DFT results

Within HSE06 hybrid DFT, the (N_O + V_Y) complex in C-type yttrium(III) oxide (charge 0, spin 1, on the Y site with 6 O at a mean 2.28 Å, about C1 symmetry, nucleus: Y with 6 O at 2.18 to 2.63 Å, 3.42 Å from the atom with the most spin, mean of 2 alike) (remark: the isotropic part lacks core polarization) is found to have a smallest-magnitude principal value of the ⁸⁹Y hyperfine tensor of -2.71 MHz, a ⁸⁹Y HFC principal value (middle in magnitude) of -2.74 MHz and a ⁸⁹Y principal hyperfine coupling constant (largest in magnitude) of -4.31 MHz.